Zinc-site aluminum ($\mathrm{Al_{Zn}}$) in Ca$_{2}$Cu$_{4}$ZnGe$_{3}$ (space group P-4m2, #115) (substitution level 1/4) was studied in r²SCAN+D3(BJ), where its substitutional energy equals -0.34 eV.
Within HSE06 hybrid DFT, bismuth-site arsenic ($\mathrm{As_{Bi}}$) in Pd$_{3}$Bi$_{3}$Sb (space group R-3, #148) (substitution level 1/12) (remark: doubtful: it includes the strain energy of another functional's geometry) is found to have a substitutional energy of 0.34 eV.
Tellurium-site bromine ($\mathrm{Br_{Te}}$) in Pd$_{5}$Ag$_{2}$Te (space group I4mm, #107) (substitution level 1/4) was studied in r2SCAN meta-GGA, where its substitutional energy equals 1.73 eV.
Selenium-site bromine ($\mathrm{Br_{Se}}$) in 1T-VSe$_{2}$ (space group P-3m1, #164) (substitution level 1/18) was studied in rVV10, where its substitutional energy equals -0.77 eV.